Calculated properties

Mg₂SeI₂ in No. 164, two-dimensional crystal, 1 layer | HSE06+BSE | binding energy of the lowest direct exciton 0.665 eV | energy of the lowest bright exciton 3.284 eV